HSE06 predicts that H_i in a melt-quenched a-InGaZnO4 model, dT/dt = -270 K/ps during the quench (168-atom sample no. 5) (remark: a learned potential made the glass; not checked against measurements; the RPA puts such levels lower in energy) has a transition level below conduction band (+1/-1, between each charge's most stable site, counting only the hydride at -1) of -0.63 eV and a transition level below conduction band (+1/-1, between each charge's most stable site) of 0.02 eV.